DFT results

Within PET-OMAD-S (machine-learned potential), tetragonal LuInN2 (P4/mmm, no. 123) is found to have a formation enthalpy of -0.7 eV atom⁻¹. rhombohedral ZrTi2Nb2N5 (R3m, no. 160) was studied in r²SCAN, where its a equals 3.087 Å, its c lattice constant equals 38.22 Å, its density ρ equals 6.992 g/cm3 and its nearest-neighbor distance averaged over all atoms equals 2.175 Å.